compound  symmetry  case  method  remark  result  measured
ordered Na0.5Li1.5Se  P-4m2, No. 115  -  DFT-r2SCAN  -  hole effective mass mh* harmonically averaged over directions 0.736 m0  -
Mg3Ir2RuIn3  P-62m  -  DFT (LDA)  -  D(E) averaged from about 0.2 eV below to about 0.2 eV above EF 0.682 states/eV per atom  -
Cu6ZnGe  P-6m2  -  DFT (LDA)  -  ΔHf -0.1 eV atom⁻¹  -
Cd2Mg4S5O  Cm, No. 8  -  DFT-PBEsol  -  ΔHf -1.3 eV atom⁻¹  -
TiV2Ir  P42/mmc, No. 131  -  DFT-r2SCAN  -  e-ph resistivity at 300 K (I ∥ ab) 33.72 micro-ohm cm; phonon-limited electrical resistivity ρc at 300 K 22.97 micro-ohm cm; electron-phonon coupling constant λ 0.403; electron mean free path at 300 K 4.415 nm  -
ScPd2Ag  P4/mmm, No. 123  -  DFT-PBEsol  without LO-TO splitting  highest optical phonon frequency at Γ 218 cm^-1  -
cubic calcium metasilicate perovskite  -  under uniaxial strain of +1% in the [001] direction  DFT-PBEsol  -  lowest optical-branch frequency at the BZ center (negative for an imaginary mode) 211.9 cm^-1; average ε∞ 3.833; static refractive index n(0) averaged over directions 1.958; birefringence Δn (ne − no) 0.005  unstrained CaSiO3 (wollastonite, P-1): refractive index = 1.61 (at 589 nm, anisotropic crystal), size of the birefringence = 0.014 (single crystal, at 589 nm)
Sr8Co3Ru  Pm-3m, No. 221  -  DFT-PBEsol  -  lowest optical-branch frequency at the BZ center (negative for an imaginary mode) -43.63 cm^-1  -
1T-vanadium diselenide  -  under uniaxial strain of +1% in the [0001] direction  r2SCAN+D3(BJ)  -  D(E) averaged from about 0.2 eV below to about 0.2 eV above EF 0.515 states/eV per atom; average Fermi velocity 1.774 10⁵ m/s; DOS spin polarization near EF 83.99 %; largest atomic spin magnetic moment 1.302 μB; E_strained − E_unstrained 0.228 meV atom⁻¹; uniaxial normal stress (compression negative) 0.347 GPa  -
RbLi2CuSe2  I4mm, No. 107  -  DFT (LDA)  doubtful: it includes the strain energy of another functional's geometry  ΔHf -0.9 eV atom⁻¹  -
Hf2WSe2Te4  P3m1, No. 156  -  DFT-HSE06  -  D(E) averaged from about 0.2 eV below to about 0.2 eV above EF 0.208 states/eV per atom  -
Cd7S4Te3  R3m, No. 160  -  DFT-HSE06  -  calculated band gap Eg 0.6 eV  -